Simulation summary

formula	symmetry	system	method	result
ordered Mg<sub>0.5</sub>Zn<sub>0.5</sub>La	Fm-3m	neutral Mg-on-La antisite defect, 32-site supercell	MS-B86bl	density of states within about 0.4 eV of the Fermi level 0.938 states/eV per atom
Sc2ZrO	P63/mmc	(10-10) surface, 10.9 Å film	LDA	work function 3.12 eV
Y<sub>3</sub>PdZn<sub>3</sub>Ge<sub>2</sub>	P-62m	(10-10) face, 5.9 Å thick layer	r²SCAN+D3(BJ)	work function 3.10 eV
CdSiPAs	Cc	-	HSE06	formation energy -0.24 eV/atom